We ran B3LYP-D4/C-PCM with 12 explicit outer waters on Ir(CH3N5)(OH)(H2O)4²⁺ (aq) (octahedral, singlet, ligand bound by 1 ring N, protonated at ring N; ligand, in any protonation state: 5-aminotetrazolate) (remark: a structure keeps a stray imaginary mode) and found that its dav(Ir–N_ring) is 2.020 Å, its mean Ir–O(hydroxo) distance is 2.046 Å, its ⟨r(Ir–OH2)⟩ is 2.084 Å, its number of solute–outer water hydrogen bonds with the solute as donor is 9 and its nHB accepted from outer-shell waters is 5.